[PBEsol+D3(BJ)] monoclinic MgZnSn₂As₄ (Pc), in the MgZnGe₂As₄ lattice: calculated smallest direct gap = 0.750 eV
[hybrid DFT (HSE06)] monoclinic Ca₆SeTe₂S₃ (C2): energy of formation = -2.1 eV/atom